amorphous mixed oxide of indium, gallium and zinc in the atomic proportions 2:1:2, O atom (bonded to 2 In and 1 Zn; to 2 In and 2 Zn without the defect; 3.66 Å from the defect) at interstitial H (charge +1; as a hydroxyl; nearest metals In at 2.5 Å, Zn at 2.7 Å, In at 2.8 Å, Ga at 2.9 Å and In at 3.1 Å) by HSE06 on r2SCAN geometries (remark: such values missed their lab check; a learned potential made the glass) -> oxygen-17 quadrupolar coupling C_Q 5.07 MHz
insertion MoOCl3(g) + SiCl2(g) → MoO(SiCl3)Cl2(g) by ωB97X-D3(BJ) -> entropy of reaction at 298 K and 1 bar -182.6 J/(mol K), vibrational zero-point term in Δ_rH 6.6 kJ/mol
ferroelectric Pca2_1 Hf0.5Zr0.5O2(001) film sandwiched between Mo(110) electrodes under short-circuit conditions, 8 cation planes thick, ordered alloy, bcc Mo strained to fit the film, abrupt single-domain model, polarization counted from cubic fluorite, with 1/2 O removed and 1/2 N added for each outermost cation at its top interface, polarized away from the top interface, planes counted from the interface that the polarization points away from by r2SCAN+rVV10 (remark: not checked against measurements) -> local density of states at the Fermi energy in cation plane 7 0.0084 per eV per cation, local density of states at the Fermi energy in cation plane 8 0.17 per eV per cation
non-crystalline InGaZnO4, Ga atom (neighbours O at 1.84, 1.84 and 1.85 Å; nearest metal Ga at 2.98 Å; 1.76 Å from the defect) with the most spin in its sphere at an O vacancy (charge +1; the missing O was bonded to 2 Ga and 1 Zn; nearest metals Ga at 1.8 Å, Ga at 1.8 Å, Zn at 2.4 Å, Ga at 3.9 Å and In at 3.9 Å) by HSE06 on r2SCAN geometries (remark: a learned potential made the glass; this form is never the stable one in HSE06) -> spin-up minus spin-down s-electron count in the atomic PAW sphere 0.046 electrons, p-electron spin moment of the atom within its PAW sphere 0.079 electrons, d-orbital spin population in the atom's PAW sphere 0.013 electrons